First-principles data

Within r²SCAN with HSE06 band edges, F on O's site in tetragonal YNbO4 in I41/a (in the growth that favours it most) is found to have a formation energy (EF = Eg/2) of -0.40 eV.
A Mn-for-In substitution in CdInSbTe in #160 (at the chemical potential limit most favorable to the defect) was studied in r²SCAN+rVV10 with HSE06 band edges, where its formation energy (EF = Eg/2) equals 0.80 eV.
Mo on Re's site in Rb2Na3ReO6 in C2/m (in the growth that favours it most) was studied in r²SCAN with HSE06 band edges (remark: further charges may be stable), where its formation energy (EF = Eg/2) equals 1.12 eV.
A Ga interstitial in beta-NaGaO2 (at the chemical potential limit most favorable to the defect) was studied in r²SCAN with HSE06 band edges (remark: further charges may be stable), where its formation energy (EF = Eg/2) equals 1.07 eV.
Within r²SCAN with HSE06 band edges, a Cl-for-O substitution in Ba3Al4O9 in #2 (2i site at (0.04, 0.79, 0.37), under the growth conditions most favorable for the defect) (remark: further charges may be stable) is found to have a formation energy (EF = Eg/2) of 0.50 eV.
Within r²SCAN with HSE06 band edges, a Ba antisite on the Zn site in BaZn2Si2O7 in #63 (at the chemical potential limit most favorable to the defect) is found to have a formation energy (EF = Eg/2) of 2.14 eV.
Within r²SCAN with HSE06 band edges, a Sn-for-Bi substitution in Aurivillius-phase Bi2W2O9 in #60 (at the chemical potential limit most favorable to the defect) is found to have a formation energy (EF = Eg/2) of 0.65 eV.
Within r²SCAN with HSE06 band edges, an As-for-Si substitution in X1-Lu2SiO5 (at the chemical potential limit most favorable to the defect) is found to have a formation energy (EF = Eg/2) of 0.68 eV.
A Ca antisite on the Mg site in CaMg3SiN4 in #88 (16f site at (0.01, 0.38, 0.32), most favorable growth conditions for the defect) was studied in r²SCAN with HSE06 band edges, where its formation energy (EF = Eg/2) equals 0.64 eV.
A Ho-for-Y substitution in orthorhombic Y2TiO5 in #62 (4c position, (x, y, z) = (0.12, 0.25, 0.22), growth chemical potentials minimizing the defect's E_form) was studied in r²SCAN with HSE06 band edges, where its formation energy (EF = Eg/2) equals 0.00 eV.
An Al-for-Hf substitution in tetragonal SrHfO3 (at the chemical potential limit most favorable to the defect) was studied in r²SCAN with HSE06 band edges (remark: further charges may be stable; The perfect crystal gains by a distortion that a defect or a carrier set off in another calculation, so it is probably unstable at 0 K, and these numbers are for the undistorted form), where its formation energy (EF = Eg/2) equals -0.10 eV.
An Al-for-Ge substitution in Sr5Ge2N6 in #15 (chemical potentials set by the host's decomposition products) was studied in r²SCAN with HSE06 band edges, where its formation energy (EF = Eg/2) equals 0.66 eV.
Within r²SCAN with HSE06 band edges, the H interstitial in monteponite (CdO) (at the chemical potential limit most favorable to the defect) is found to have a formation energy (EF = Eg/2) of -0.26 eV.
Within r²SCAN with HSE06 band edges, a Se antisite on the O site in Tb3ONSe2 in #12 (at the chemical potential limit most favorable to the defect) is found to have a formation energy (EF = Eg/2) of 2.05 eV.
Within r²SCAN+rVV10 with HSE06 band edges, a Cl-for-O substitution in anti-CdCl2-type Cs2O in #166 (at the chemical potential limit most favorable to the defect) (remark: further charges may be stable) is found to have a formation energy (EF = Eg/2) of 0.09 eV.
An Al-for-Ge substitution in Sr2Ge3O8 in #12 (Wyckoff position 4h (0, 0.26, 0.5), at the chemical potential limit most favourable to the defect) was studied in r²SCAN with HSE06 band edges, where its formation energy (EF = Eg/2) equals 1.03 eV.
Within r²SCAN with HSE06 band edges, a Ge-for-B substitution in LaSiBO5 stillwellite in #144 (at the chemical potential limit most favorable to the defect) is found to have a formation energy (EF = Eg/2) of 1.75 eV.
A Ba-for-Cs substitution in CsSbF4 in #55 (Wyckoff position 4h (0.14, 0.76, 0.5), at the chemical potential limit most favourable to the defect) was studied in r²SCAN with HSE06 band edges, where its formation energy (EF = Eg/2) equals 0.64 eV.
A W-for-Zn substitution in ZnInGaO4 in #160 (at the chemical potential limit most favorable to the defect) was studied in r²SCAN with HSE06 band edges (remark: further charges may be stable), where its formation energy (EF = Eg/2) equals -2.74 eV.
Si on Al's site in AlV3O9 in C2/c (in the growth that favours it most) was studied in r²SCAN with HSE06 band edges (remark: further charges may be stable), where its formation energy (EF = Eg/2) equals 0.11 eV.
Within r²SCAN with HSE06 band edges, a La-for-Ba substitution in Ba4Sn3O10 in #139 (4e site, x = 0, y = 0, z = 0.3, in the growth limit that most favours the defect) (remark: further charges may be stable) is found to have a formation energy (EF = Eg/2) of -1.04 eV.
Within r²SCAN with HSE06 band edges, a Bi antisite on the Sb site in BaBiSbO6 in #163 (chemical potentials set by the host's decomposition products) is found to have a formation energy (EF = Eg/2) of 0.02 eV.
A Nb-for-Hf substitution in Hf3TiO8 in #121 (Wyckoff 4d, x = 0, y = 0.5, z = 0.25, most favourable chemical potentials for this defect) was studied in r²SCAN with HSE06 band edges (remark: further charges may be stable), where its formation energy (EF = Eg/2) equals -0.91 eV.
Within r²SCAN with HSE06 band edges, a Pb-for-Bi substitution in BiBO3 in #14 (at the chemical potential limit most favorable to the defect) is found to have a formation energy (EF = Eg/2) of -0.19 eV.
Within r²SCAN with HSE06 band edges, a Sb-for-Ge substitution in BaGe4O9 in #150 (Wyckoff position 6g (0.15, 0.66, 0.59), chemical potential limit giving the lowest defect formation energy) (remark: The perfect crystal gains by a distortion that a defect or a carrier set off in another calculation, so it is probably unstable at 0 K, and these numbers are for the undistorted form) is found to have a formation energy (EF = Eg/2) of 0.31 eV.
Within r²SCAN with HSE06 band edges, an Al-for-Ti substitution in Ba2TiSi2O8 in #100 (at the chemical potential limit most favorable to the defect) is found to have a formation energy (EF = Eg/2) of 1.27 eV.
Cl on O's site in Sr2SnO4 in Cmce (site 8f at 0 0.16 0.05, in the growth that favours it most) was studied in r²SCAN with HSE06 band edges, where its formation energy (EF = Eg/2) equals 0.79 eV.
A K-for-Ba substitution in Ba4RhSbO8 in #65 (Wyckoff 4j, (x, y, z) = (0, 0.14, 0.5), defect E_f minimized over growth conditions) was studied in r²SCAN with HSE06 band edges (remark: further charges may be stable), where its formation energy (EF = Eg/2) equals 0.79 eV.
A F-for-O substitution in Zn2AlO2N in #36 (chemical potentials set by the host's decomposition products) was studied in r²SCAN with HSE06 band edges, where its formation energy (EF = Eg/2) equals -0.08 eV.
A Mn-for-Ga substitution in GaAlN2 in #122 (at the chemical potential limit most favorable to the defect) was studied in r²SCAN with HSE06 band edges, where its formation energy (EF = Eg/2) equals 1.44 eV.
N on O's site in HfO2 in P42/nmc (in the growth that favours it most) was studied in r²SCAN with HSE06 band edges (remark: further charges may be stable), where its formation energy (EF = Eg/2) equals 1.19 eV.
Within r²SCAN with HSE06 band edges, interstitial H in Ba2YTaO6 in Fm-3m (in the growth that favours it most) (remark: The perfect crystal gains by a distortion that a defect or a carrier set off in another calculation, so it is probably unstable at 0 K, and these numbers are for the undistorted form) is found to have a formation energy (EF = Eg/2) of 0.83 eV.